First-principles data

formula; symmetry; case; method; result
GaInV10; C2/m; -2% equibiaxial strain in (100); r2SCAN; "density of states within about 0.4 eV of the Fermi level 0.855 states/eV per atom; energy relative to the unstrained cell 10.89 meV/atom; mean in-plane stress, positive in tension -6.461 GPa"
Sn4Rh4CaSr; Cmmm; -; optPBE-vdW; "density of states within about 0.4 eV of the Fermi level 0.490 states/eV per atom; energy of mixing from SrRh2Sn2 and CaRh2Sn2 in the I4/mmm structure 1.765 meV/atom"
Nb2SO3; Pm; -; LDA; density of states within about 0.4 eV of the Fermi level 0.494 states/eV per atom
Ge13C; I-4m2; (001) in-plane biaxial strain of +2%, no out-of-plane cell relaxation; r2SCAN+SOC; density of states within about 0.4 eV of the Fermi level 0.083 states/eV per atom
Al2Mo3W3C4; P-3m1; -; r2SCAN; density of states within about 0.4 eV of the Fermi level 0.661 states/eV per atom
Al2TaNbS8; Immm; -; r2SCAN; density of states within about 0.4 eV of the Fermi level 0.154 states/eV per atom
WVC2; P31m; -; PBEsol; "density of states within about 0.4 eV of the Fermi level 0.372 states/eV per atom; shear modulus (Hill average) 134.0 GPa; Young's modulus (Hill average) 349.9 GPa; elastic constant C11 459.2 GPa; elastic constant C12 222.3 GPa; elastic constant C13 182.6 GPa"
Cu3Mg3S4Te2; P3m1; at 4 GPa; r2SCAN; density of states within about 0.4 eV of the Fermi level 0.523 states/eV per atom